- Ti5VPd4 (space group P4/mmm): DFT (r2SCAN) N_3d(E_F) of Ti in states/(eV·Ti atom) 1.10, N_3d(E_F) of V in states/(eV·V atom) 0.90, N_4d(E_F) of Pd in states/(eV·Pd atom) 0.27
- orthorhombic Ag7Au5 (space group Pmm2, No. 25): DFT (r2SCAN) average Bader charge of Ag 0.13 e, average Bader charge of Au -0.18 e